Calculated properties

Calculations on one triplet O2 molecule in amorphous GeS2 (at one cell's lowest site, centred 3.1 Å from the nearest atom of the undisturbed glass, closest contact O to S 3.09 Å, at rest) with r2SCAN+rVV10 (remark: a learned potential made the glass; the search can miss sites where the gas takes an electron or reacts) yield a highest harmonic eigenfrequency of the guest with the glass immobilised of 1600 cm⁻¹, a 2nd highest harmonic vibrational wavenumber of the guest in the rigid glass of 120 cm⁻¹, a harmonic vibrational frequency of the guest's 3rd highest mode with the glass atoms frozen of 110 cm⁻¹, a 4th highest harmonic frequency from the guest-only partial Hessian of 80 cm⁻¹, a 5th highest harmonic frequency from the guest-only partial Hessian of 70 cm⁻¹ and a 6th highest harmonic frequency from the guest-only partial Hessian of 30 cm⁻¹.
With r2SCAN+rVV10, we obtain for one N2 molecule in a-Ga2O3 (solute at rest in its lowest-energy site in one amorphous cell, centred 2.12 Å from the nearest atom of the solute-free host, minimum solute–host separation r(N–O) = 2.47 Å) (remark: a learned potential made the glass) a highest harmonic eigenfrequency of the guest with the glass immobilised of 2470 cm⁻¹, a 2nd highest harmonic vibrational wavenumber of the guest in the rigid glass of 290 cm⁻¹, a harmonic vibrational frequency of the guest's 3rd highest mode with the glass atoms frozen of 250 cm⁻¹, a 4th highest harmonic frequency from the guest-only partial Hessian of 240 cm⁻¹, a 5th highest harmonic frequency from the guest-only partial Hessian of 170 cm⁻¹ and a 6th highest harmonic frequency from the guest-only partial Hessian of 130 cm⁻¹.
With r2SCAN+rVV10, we obtain for one Ne atom in a-ZrSiO4 (at one cell's bottleneck, in a ring of 2 Zr, 3 Si and 5 O atoms, centred 1.86 Å from the nearest atom of the undisturbed glass, closest contact Ne to O 2.29 Å, at the transition state) (remark: a learned potential made the glass) a highest harmonic eigenfrequency of the guest with the glass immobilised of 370 cm⁻¹ and a 2nd highest harmonic vibrational wavenumber of the guest in the rigid glass of 240 cm⁻¹.
With r2SCAN+rVV10, we obtain for one Cl2 molecule in Si36O75H6 model of amorphous SiO2 with a 1:6 OH-to-Si ratio (at one cell's bottleneck, in a ring of 10 Si and 10 O atoms, centred 1.65 Å from the nearest atom of the undisturbed glass, closest contact Cl to H 2.58 Å, at the transition state) (remark: the glass is a bond-switching model) a highest harmonic eigenfrequency of the guest with the glass immobilised of 560 cm⁻¹, a 2nd highest harmonic vibrational wavenumber of the guest in the rigid glass of 210 cm⁻¹, a harmonic vibrational frequency of the guest's 3rd highest mode with the glass atoms frozen of 170 cm⁻¹, a 4th highest harmonic frequency from the guest-only partial Hessian of 110 cm⁻¹ and a 5th highest harmonic frequency from the guest-only partial Hessian of 90 cm⁻¹.